DD-RSH-CAM with spin-orbit coupling gives orthorhombic In₂AlAs₃ [C222₁] a calculated DD-RSH-CAM minimum direct gap minus fundamental gap of 0.00 eV. DD-RSH-CAM with spin-orbit coupling predicts that rhombohedral In₇AsP₆ [R3] has a calculated DD-RSH-CAM minimum direct gap minus fundamental gap of 0.00 eV. DD-RSH-CAM with spin-orbit coupling gives tetragonal In₃GaN₄ [I-42m] a calculated DD-RSH-CAM minimum direct gap minus fundamental gap of 0.00 eV. DD-RSH-CAM with spin-orbit coupling gives cubic KBiTe₂ [Fd-3m] a calculated DD-RSH-CAM minimum direct gap minus fundamental gap of 0.26 eV. DD-RSH-CAM with spin-orbit coupling predicts that Ta2IrPtGaGe [R3m] has a calculated DD-RSH-CAM minimum direct gap minus fundamental gap of 0.06 eV. DD-RSH-CAM with spin-orbit coupling predicts that trigonal ZnBe₃Te₄ [P3m1] has a calculated DD-RSH-CAM minimum direct gap minus fundamental gap of 0.42 eV. DD-RSH-CAM with spin-orbit coupling gives cubic KLiBaCaH₆ [F-43m] a calculated DD-RSH-CAM minimum direct gap minus fundamental gap of 0.03 eV. DD-RSH-CAM with spin-orbit coupling gives orthorhombic Cd₃AsI₃ [Cmc2₁] a calculated DD-RSH-CAM minimum direct gap minus fundamental gap of 0.00 eV. DD-RSH-CAM with spin-orbit coupling gives cubic Rb₃Sb a calculated DD-RSH-CAM minimum direct gap minus fundamental gap of 0.17 eV. DD-RSH-CAM with spin-orbit coupling gives rhombohedral GaAl₃O₆ [R3] a calculated DD-RSH-CAM minimum direct gap minus fundamental gap of 0.04 eV. DD-RSH-CAM with spin-orbit coupling gives tetragonal NaSn₂F₅ [P4₂/nbc] a calculated DD-RSH-CAM minimum direct gap minus fundamental gap of 0.00 eV. DD-RSH-CAM with spin-orbit coupling gives Zn9O8F2 [P-4m2] a calculated DD-RSH-CAM minimum direct gap minus fundamental gap of 0.00 eV. DD-RSH-CAM with spin-orbit coupling gives tetragonal Na₂InAlSe₄ [I-42m] a calculated DD-RSH-CAM minimum direct gap minus fundamental gap of 0.13 eV. DD-RSH-CAM gives rock-salt MgS a calculated DD-RSH-CAM minimum direct gap minus fundamental gap of 1.04 eV. DD-RSH-CAM with spin-orbit coupling predicts that Mg2SeS [P-4m2] has a calculated DD-RSH-CAM minimum direct gap minus fundamental gap of 0.00 eV. DD-RSH-CAM with spin-orbit coupling gives BaSrO2 [R-3m] a calculated DD-RSH-CAM minimum direct gap minus fundamental gap of 0.00 eV.